{"compound": "rutile VO2", "space_group": "P42/mnm", "system": "-0.75% uniaxial strain along [110]", "method": "MN15-L", "magnetic moment per atom [μB per atom]": 0.3}
{"compound": "Cu₅In₂", "space_group": "#66", "method": "r2SCAN+rVV10", "V/N [A^3/atom]": 14}
{"compound": "Sr₂Rh₄CuSb₃", "space_group": "#115", "method": "vdW-DF-C09", "near-Fermi-level density of states (DOS, window half-width ≈ 0.2 eV) [states/eV per atom]": 0.718}
{"compound": "ordered Hg₀.₇₅Mg₀.₂₅S", "space_group": "#38", "method": "PET-OMAD-S (machine-learned potential)", "lowest Γ-point phonon frequency excluding acoustic modes (imaginary reported as negative) [cm⁻¹]": 16.89}
{"compound": "W₂Ru", "space_group": "#139", "method": "LDA", "enthalpy of formation [eV per atom]": 0.3}
{"compound": "Hf₂FeCu", "space_group": "#123", "method": "HISS", "lowest Γ-point phonon frequency excluding acoustic modes (imaginary reported as negative) [cm⁻¹]": 96.94}
{"compound": "NbW3Se5Te3", "space_group": "P3m1", "system": "-3% uniaxial strain along [0001]", "method": "r2SCAN+SOC", "near-Fermi-level density of states (DOS, window half-width ≈ 0.4 eV) [states/eV per atom]": 0.240}
{"compound": "Zr₃Rh₂Ga₄", "space_group": "#174", "system": "at 4 GPa", "method": "vdW-DF3-opt1", "calculated band gap Eg [eV]": 0.0}